Simulation summary

r²SCAN+D3(BJ) predicts that an Au substitutional on Hg (site 1 of 3) in Cd3Hg3Se2Te4 (space group P1) (on 1 of 6 sublattice sites) has a substitution energy of 0.74 eV.
SevenNet-l3i5 (machine-learned potential) gives a Ga substitutional on Zn in MgZnO2 (space group Cm) (-1.5% biaxial strain in the (10-10) plane (cubic {211}), 1 in 9 substituted) a substitution energy of -0.46 eV.